SiMe4 adsorbed on amorphous SiO2 with 4.1 Si-CH3 per nm², coverage 0.69 per nm², intact / RPBE-D3//r²SCAN+rVV10 (remark: not checked against measurements; one small patch, and a learned potential made the glass) / adsorption energy (negative if bound): -0.44 eV
NF3 adsorption on Si(100)-2×1 with a single Cl on each atom of every dimer, coverage 0.85 per nm², intact / ωB97M-V//r²SCAN+rVV10 (remark: not checked against measurements; at best metastable, as a reacted form is lower in r2SCAN+rVV10) / adsorption energy (negative if bound): -0.16 eV